First-principles data

| formula | method | remark | mean Born charge (Al) [e] | mean Born charge (Hf) [e] | mean Born charge (N) [e] | mean Born charge (O) [e] | mean Born charge (Si) [e] | mean Born charge (Zr) [e] |
|---|---|---|---|---|---|---|---|---|
| non-crystalline Hf–Zr–Al–Si–O–N (26.6 at.% Hf, 6.6 at.% Zr, 3.9 at.% Al, 2 at.% Si, 30.5 at.% O and 30.5 at.% N) | r²SCAN+rVV10 | a learned potential made the glass | 2.99 | 4.80 | -3.24 | -2.63 | 3.53 | 5.01 |